First-principles data

| Crystal | Symmetry | System | Theory | N(E) within ~0.4 eV of E<sub>F</sub> [states/eV per atom] |
|---|---|---|---|---|
| orthorhombic TaV<sub>2</sub>Si<sub>6</sub> | C222 | neutral vacancy on the Ta sublattice, 36-atom host supercell | PBEsol | 0.392 |
| orthorhombic La<sub>2</sub>CuGa<sub>4</sub>Al<sub>3</sub> | C222 | In dopant on an Al site (5-fold site), substitution level 1/9 | r²SCAN+SOC | 0.283 |
| rhombohedral Hf<sub>5</sub>NbN<sub>6</sub> | R32 | Sn dopant on a Hf site (site 2 of 2), dopant: Sn, 20% | PBEsol | 0.309 |
| SrPt3Ga4 | P4/mmm | Ni substituting for Pt (5-fold site), 8.33% Ni | HSE06 | 0.329 |